Computed values

WC gives PtNi2 (P-3m1) (cell parameters taken from CoNi2) a calculated band gap of 0.00 eV. DFT (PBEsol) gives Co6Fe3Al2In (Immm) (-2.25% strain along the [100] axis, no transverse cell relaxation) a density of states within about 0.4 eV of the Fermi level of 0.509 states/eV per atom, a spin polarisation near the Fermi level of -14.45 %, a largest spin moment on one atom of 2.766 μB, an energy relative to the unstrained cell of 7.038 meV/atom and a uniaxial stress, positive in tension of -8.712 GPa.